Simulation summary

compound, space group, theory, result
Li₃InTe₂I₂, R3̄m, r2SCAN+rVV10, decomposition energy (negative if stable) 44 meV per atom
lithium cobalt tantalum selenide (LiCoTaSe₄), R3m, r²SCAN, decomposition energy (negative if stable) 55 meV per atom; DOS at EF 0.45 per eV per atom
BaGa₂PH₂, Cm, r²SCAN, decomposition energy (negative if stable) 62 meV per atom
CsPbBiS3, P3m1, r2SCAN+rVV10, decomposition energy (negative if stable) 6 meV per atom
PdIBr, P2₁/c, r2SCAN+rVV10, decomposition energy (negative if stable) -5 meV per atom
Na2MgGeS4, Pc, r2SCAN+rVV10, decomposition energy (negative if stable) 28 meV per atom
neptunium technetium carbide (NpTc₃C), Pm3̄m, r²SCAN, decomposition energy (negative if stable) 51 meV per atom; DOS at EF 0.60 per eV per atom
NbSbO₄, Cc, r2SCAN+rVV10, decomposition energy (negative if stable) 7 meV per atom
Cs₂BeGeSe₄, Fddd, r2SCAN+rVV10, decomposition energy (negative if stable) 7 meV per atom
indium protactinium oxide (InPaO₄), R3̄m, r²SCAN, decomposition energy (negative if stable) 67 meV per atom
calcium tin telluride (Ca₂Sn₃Te₅), I4/mmm, r2SCAN+rVV10, decomposition energy (negative if stable) 12 meV per atom
ordered PbBr₀.₅Cl₁.₅, R3m, r²SCAN, decomposition energy (negative if stable) 32 meV per atom
LiHg2AlCl6, P1, r2SCAN+rVV10, decomposition energy (negative if stable) 16 meV per atom
yttrium bismuth thorium oxide (Y₂BiThO₄), P4/mmm, r²SCAN, decomposition energy (negative if stable) 18 meV per atom; DOS at EF 0.08 per eV per atom
Y₂O₂(O₂), P2₁/c, r2SCAN+rVV10, decomposition energy (negative if stable) 20 meV per atom
sodium hexafluoroarsenate (NaAsF₆), Cm, r²SCAN, decomposition energy (negative if stable) 22 meV per atom